Crystal	Symmetry	System	Functional	Remark	Result
S2 Ti1	No. 205	-	PBE+D3(BJ)	-	electronic DOS in a window of about ±0.4 eV centered on the Fermi energy 0.523 states/eV per atom; GH 38.20 GPa; VRH-averaged elastic modulus E 102.9 GPa; energy difference ΔE with respect to the Fd-3m phase 258.3 meV atom⁻¹; Poisson's ratio (Voigt–Reuss–Hill average) 0.347; polycrystalline longitudinal sound velocity 6.777 km/s
Fe3CoPd4Ni4	Pmm2	-0.8% biaxial strain in the (001) plane	PBEsol	-	electronic DOS in a window of about ±0.4 eV centered on the Fermi energy 0.836 states/eV per atom; DOS spin polarization near EF -58.18 %; highest spin moment of any atom 3.074 Bohr magnetons; E_strain 1.451 meV atom⁻¹; mean in-plane stress (negative in compression) -2.550 GPa
Al3 Ni2 Y1	No. 191	-	r²SCAN	doubtful: the average over energy may be far from the value at the Fermi level itself, and can even change the other way	electronic DOS in a window of about ±0.4 eV centered on the Fermi energy 0.442 states/eV per atom
TaVN2	P-6	at 1.5 GPa	PBE	-	electronic DOS in a window of about ±0.4 eV centered on the Fermi energy 0.243 states/eV per atom
Co3S4	Fd-3m	-	PBEsol	-	electronic DOS in a window of about ±0.4 eV centered on the Fermi energy 0.651 states/eV per atom
Sr3HfMn2O9	P4mm	-2.25% biaxial strain in the (001) plane, other dimensions held	LDA	-	electronic DOS in a window of about ±0.4 eV centered on the Fermi energy 0.317 states/eV per atom; highest spin moment of any atom 2.550 Bohr magnetons
Si2 Ta1 Zr1	No. 25	at a pressure of 2.5 GPa	r²SCAN	-	electronic DOS in a window of about ±0.4 eV centered on the Fermi energy 0.433 states/eV per atom
Ga3 In2 Sb9 Sc3 Y1	No. 157	-	PBEsol	-	electronic DOS in a window of about ±0.4 eV centered on the Fermi energy 0.546 states/eV per atom
Ga13 Ge2	No. 166	-	AM05	doubtful	electronic DOS in a window of about ±0.4 eV centered on the Fermi energy 0.252 states/eV per atom
ordered PtGe0.25Si0.75	No. 26	+1% axial strain in the [010] direction	PBE	doubtful: the average over energy may be far from the value at the Fermi level itself, and can even change the other way	electronic DOS in a window of about ±0.4 eV centered on the Fermi energy 0.269 states/eV per atom
Co7 Mo3 W3	No. 160	-	PBEsol	-	electronic DOS in a window of about ±0.4 eV centered on the Fermi energy 1.099 states/eV per atom; DOS spin polarization near EF -3.19 %; highest spin moment of any atom 0.675 Bohr magnetons
Ti3Nb3Al2C4	P-3m1	-	PBEsol	-	electronic DOS in a window of about ±0.4 eV centered on the Fermi energy 0.309 states/eV per atom
Pt1 Si8 Ti6 Zr1	No. 6	-	r²SCAN	-	electronic DOS in a window of about ±0.4 eV centered on the Fermi energy 0.478 states/eV per atom
Ni1 S1	No. 84	-	PBE	doubtful	electronic DOS in a window of about ±0.4 eV centered on the Fermi energy 0.409 states/eV per atom
Co1 Ni3 Si8	No. 123	[110]–[001] shear strain: +3.38%	LDA	-	electronic DOS in a window of about ±0.4 eV centered on the Fermi energy 0.197 states/eV per atom; E_strain 5.082 meV atom⁻¹; shear stress τ 3.867 GPa
B2 Rh6 Sn5	No. 189	+1.6% axial strain in the [11-20] direction	PBE	-	electronic DOS in a window of about ±0.4 eV centered on the Fermi energy 0.307 states/eV per atom